Q: What does DFT-r2SCAN give for an O vacancy near the interface of amorphous HfO2 on amorphous In3GaZn2O8 (0.5 Å into the amorphous In3GaZn2O8 from interface 1, at a site bonded to 1 Ga + 1 Hf + 1 Zn) (remark: one site in one model; a metastable level in HSE06; the glass itself may hold the carrier; the same calculation in HSE06 missed its lab check)?
A: The (+1/0) charge transition level above the VBM of amorphous In3GaZn2O8 is 0.31 eV.

Q: What does TASK give for V_In + 3 H near the a-Al2O3/a-In3GaZn2O8 interface (d_int = 2.3 Å (in a-In3GaZn2O8, from interface #1)) (remark: one site in one model; a metastable level in HSE06; the glass itself may hold the carrier; the same calculation in HSE06 missed its lab check)?
A: The (+2/+1) charge transition level above the VBM of amorphous In3GaZn2O8 is 0.92 eV.